DFT results

[LAK] magnesium cadmium oxide (MgCdO₂) [R3m, #160]: me* = 0.25 m0
[r²SCAN] BaCa2Sb2 [P-3m1]: me* = 0.54 m0
[HSE06] CuScOS [R3̄m, #166]: me* = 1.22 m0
[WC] Nb-Ir-Sn compound NbIrSn [F4̄3m, #216]: me* = 0.22 m0
[optB88-vdW] strontium cadmium phosphide (Sr₂CdP₂) [Cmc2₁, #36]: me* = 0.14 m0
[r²SCAN+D3(BJ)] Cd₆TeS₅ [Cm, #8]: me* = 0.15 m0
[BEEF-vdW] magnesium zinc selenide (Mg₃ZnSe₄) [R3̄m, #166]: me* = 0.27 m0
[HSEsol] Cu2Ga2SSe3 [C2]: me* = 0.13 m0
[vdW-DF3-opt1] rubidium scandium gallium bromide (Rb₂ScGaBr₆) [R3̄, #148] (remark: doubtful): me* = 0.98 m0
[r²SCAN+rVV10] AlGa₅Sb₅As [P3m1, #156] (remark: doubtful: the gap is so narrow that the bands may be inverted): me* = 0.10 m0
[r²SCAN] Pb3MgS4 [Amm2]: me* = 0.22 m0
[LDA] LaCaPTe [R3m, #160]: me* = 0.35 m0